Neutral V_Fe in L12 FePd3 (space group Pm-3m) (supercell of 32 atoms, under palladium-rich conditions) was studied in r2SCAN (remark: doubtful: it includes the strain energy of another functional's geometry), where its ΔE_f equals 0.82 eV.
Neutral V_N (site 2 of 2) in delta3-molybdenum mononitride (supercell of 32 atoms, under molybdenum-rich conditions) was studied in PBEsol, where its ΔE_f equals 0.83 eV.
A neutral O interstitial in CGeSi14 (space group P-4m2) (32-atom cell, from the pure elements) was studied in PBE (remark: doubtful: it includes the strain energy of another functional's geometry), where its ΔE_f equals -2.60 eV.
A neutral Se-on-Te antisite in WMoSe3Te (space group P3m1) (24-atom cell, from the pure elements) was studied in PBE+D3(BJ), where its ΔE_f equals -0.75 eV.
Within LDA, neutral Li_i in beta-molybdenum disilicide (space group P6222) (supercell of 27 atoms, under silicon-rich conditions) (remark: doubtful: it includes the strain energy of another functional's geometry) is found to have a ΔE_f of 4.37 eV.
A neutral Ta vacancy in Ta (space group Im-3m) (32-atom cell, from the pure elements) was studied in r2SCAN, where its ΔE_f equals 3.03 eV. Measurements on Ta (Im-3m) find a vacancy formation energy of 300 kJ/mol.
Within SevenNet-0 (machine-learned potential), neutral V_N (next to 2 Al and 4 Sc) in AlScN2 (space group Pmmm) (64-atom supercell under +1.6% (100) biaxial strain ({110} of the parent cubic lattice), pure-element chemical potentials) is found to have a ΔE_f of 2.73 eV.
Neutral P_As (next to 4 In) in GaIn4P3As2 (space group Cm) (30-atom cell, chemical potentials of the pure elements) was studied in PBEsol+D3(BJ) (remark: doubtful: it includes the strain energy of another functional's geometry), where its ΔE_f equals -0.02 eV.
Neutral V_Mg (site 1 of 4) in Ca2Mg4AsBi3 (space group P3m1) (30-atom cell, chemical potentials of the pure elements) was studied in PBEsol, where its ΔE_f equals 1.83 eV.
A neutral S vacancy (site 1 of 5) in W4S5Te3 (space group Pm) (24-atom cell, from the pure elements) was studied in PBE+D3(BJ), where its ΔE_f equals 3.93 eV.
Within PET-OMat-S (machine-learned potential), neutral V_Fe in iron(III) iodide (FeI3) (space group P-31m) (supercell of 24 atoms, under iron-rich conditions) (remark: doubtful: it includes the strain energy of another functional's geometry) is found to have a ΔE_f of 0.71 eV.
Within PBE, neutral V_Mo (next to 3 Mo, 3 Nb and 2 W) in Mo3W3Nb (space group R3m) (28-atom cell, chemical potentials of the pure elements) (remark: doubtful: it includes the strain energy of another functional's geometry) is found to have a ΔE_f of 3.25 eV.